Within r2SCAN+rVV10, the (110) face of SnO (tin monoxide) (Cmce) (outermost layer O, subsurface Sn, pattern: 2 of 2 that end so) is found to have a calculated surface bandgap E_g of 1.64 eV.
The (001) face of tetragonal LaBiOS2 (outermost layer S, subsurface Bi) was studied in r2SCAN+rVV10, where its calculated surface bandgap E_g equals 1.02 eV.
The (100) face of Y3Si6N11 (P4bm) (outermost layer N, subsurface Si) was studied in r²SCAN, where its calculated surface bandgap E_g equals 2.43 eV.
Within r²SCAN, the (21-34) face of Gd6MoO12 (R-3) (outermost layer GdO2, subsurface Gd4MoO8) is found to have a calculated surface bandgap E_g of 1.59 eV.
Within r2SCAN+rVV10, the (001) face of chalcopyrite copper gallium telluride (I-42d) (outermost layer half a layer of Te, subsurface CuGa) is found to have a calculated surface bandgap E_g of 0.61 eV.
The (311) face of Ba2ZnF6 (Cmce) (outermost layer half a layer of F, subsurface 2 F and 2 F) was studied in r²SCAN, where its calculated surface bandgap E_g equals 5.66 eV.
The (110) face of Mg2AsN3 (Cmc21) (outermost layer N, subsurface MgAsN) was studied in r²SCAN, where its calculated surface bandgap E_g equals 2.66 eV.
Within r2SCAN+rVV10, the (11-20) surface of Ge3TeSe2 (P3m1) (ending in Ge3TeSe2 over Ge3TeSe2) is found to have a calculated surface bandgap E_g of 0.53 eV.
Within r²SCAN, the (001) face of CsCN3O6 (P21/c) (outermost layer O (out of NO), subsurface N (out of NO), O, NO, O, CsC, O, N, 2 O, N, O, CsC, O, NO, O, NO, NO and O) is found to have a calculated surface bandgap E_g of 2.34 eV.
The (20-1) face of KGdPdO3 (C2/m) (outermost layer O, subsurface K) was studied in r²SCAN, where its calculated surface bandgap E_g equals 0.85 eV.
Within r²SCAN, the (010) face of Cd3(BO3)2 (cadmium orthoborate) (Pnnm) (outermost layer O, subsurface B, 2 O and 3 Cd) is found to have a calculated surface bandgap E_g of 0.39 eV.
The (011) face of C14H28Cu2O20 (P-1) (outermost layer H (out of H3O2), subsurface half a layer of O, 2 H (out of H4O), H, H2O (out of H4O), half a layer of O, CuO, O, H, H2O2 (out of H3O2) and H) was studied in r2SCAN+rVV10, where its calculated surface bandgap E_g equals 1.36 eV.
Within r²SCAN, the (10-11) surface of Sr6BiAl(BO3)6 (R-3) (ending in half a plane of AlO2 over O) is found to have a calculated surface bandgap E_g of 2.61 eV.
Within r2SCAN+rVV10, the (010) face of Ba2SnTe2Se2 (P21/m) (outermost layer Se, subsurface Ba2SnTe2) is found to have a calculated surface bandgap E_g of 1.03 eV.
Within r2SCAN+rVV10, the (010) face of Sm(NH2SO3)3·H2O (P-1) (outermost layer H, subsurface N) (remark: 4f levels left out) is found to have a calculated surface bandgap E_g of 5.70 eV.
The (100) surface of cubic Hf3N4 (I-43d) (ending in half a plane of Hf over 2 N) was studied in r²SCAN, where its calculated surface bandgap E_g equals 1.36 eV.
The (100) surface of La3Si6N11 (P4bm) (ending in N over Si) was studied in r²SCAN, where its calculated surface bandgap E_g equals 2.47 eV.
Within r²SCAN, the (0001) face of CaZn2As2 (P-3m1) (outermost layer Zn, subsurface As) is found to have a calculated surface bandgap E_g of 0.87 eV.
Within r²SCAN, the (111) surface of SrZrF6 (Cmme) (ending in F over F and ZrF) is found to have a calculated surface bandgap E_g of 6.89 eV.
Within r²SCAN, the (01-12) surface of LaFeN2 (P3121) (ending in N over N and FeN) is found to have a calculated surface bandgap E_g of 0.62 eV.
Within r²SCAN, the (101) face of Sr2SiO3Cl2 (I4/m) (outermost layer half a layer of Cl, subsurface Sr, OCl, Sr, Cl, O, half a layer of Cl and SrSi) is found to have a calculated surface bandgap E_g of 4.95 eV.
The (102) face of InSbSe3 (Pnma) (outermost layer Se, subsurface InSbSe) was studied in r2SCAN+rVV10, where its calculated surface bandgap E_g equals 0.89 eV.
The (100) face of pyrite-type platinum pernitride (outermost layer N, subsurface Pt) was studied in r²SCAN, where its calculated surface bandgap E_g equals 0.00 eV.
Within r2SCAN+U, the (10-1) face of FeO (iron(II) oxide) (C2/c) (outermost layer FeO, subsurface FeO) is found to have a calculated surface bandgap E_g of 1.69 eV.